Simulation summary

| compound | space group | system | theory | remark | result |
|---|---|---|---|---|---|
| Mo2 Ni1 Rh1 | Pmmm | - | HSE06 | - | density of states within about 0.2 eV of the Fermi level 0.479 states/eV per atom; mean Fermi velocity 5.419 10⁵ m/s |
| SnGeSi | P-3m1 | +3.6% shear strain between [11-20] and [1-100] | HSE06 | without LO-TO splitting | highest zone-center phonon 436 cm-1 |